First-principles data

VPtS4 (Cm), spins 120° spiral; rev-vdW-DF2; theoretical E_g 0.00 eV
L12 Ag3In, under uniaxial strain of +3.6% in the [111] direction, other dimensions fixed; HSE06; theoretical E_g 0.00 eV
NbSeTa (P4mm); HSE06+D3(BJ); theoretical E_g 0.00 eV
Te (P21); HSE12s; theoretical E_g 0.59 eV [measured: Te (P3121): band gap 0.34 eV (300 K)]
ordered Zn0.25Hg0.75S0.5Se0.5 (Fmm2); HSE06; theoretical E_g 0.64 eV
GaHgSe2 (I4/mcm); HSE06; theoretical E_g 0.00 eV
Cr2Ge2Y (I4/mmm), fixed YCr2Si2 cell; mBEEF; theoretical E_g 0.00 eV
GaNi3 (Fm-3m); LDA (VWN); theoretical E_g 0.00 eV [measured: GaNi3 (Cu3Au type, Pm-3m): band gap 0 eV (a metal, no gap)]
AlP (F-43m), fixed AlAs cell; PBEsol+D3(BJ); theoretical E_g 1.65 eV [measured: unstrained AlP (zincblende, F-43m): band gap 2.45 eV (298 K, indirect)]
SrCa3O12 (C2); r²SCAN0; theoretical E_g 5.76 eV
Ta2WGe2 (P4/mbm), -1.5% biaxial strain in the (001) plane; r2SCAN; theoretical E_g 0.00 eV
Br4Cl2Na2Se (I4/m); r²SCAN0; theoretical E_g 3.70 eV
Fe4MnPd4Pt3 (Pmmm), strained +3% in shear between [100] and [010]; HSE06 (remark: not the ground state); theoretical E_g 0.00 eV
InPb2 (I4/mmm); LDA (VWN); theoretical E_g 0.00 eV
Hg2MgS3 (Cc); HSE06; theoretical E_g 1.62 eV
S7Sn3TeZr (P3m1), uniaxially strained by +0.8% along [1-100]; LDA; theoretical E_g 0.00 eV
LiOTl (C2/m); r2SCAN; theoretical E_g 0.99 eV
BiInPd4Sb2 (Cc); HSE06; theoretical E_g 0.00 eV
Br4Si (C2/c); HSE06+D3; theoretical E_g 5.51 eV
AsW (P4/nmm), fixed WSi cell; rVV10; theoretical E_g 0.00 eV
NaLiZrF6 (P312); HSE06; theoretical E_g 9.15 eV
AlFe2Se2 (I4/mmm); HSE06; theoretical E_g 0.00 eV
CsF3Mg (Pm-3m); HSE06; theoretical E_g 9.01 eV
Ni2RhSc4Zn (R-3m); HSE06; theoretical E_g 0.00 eV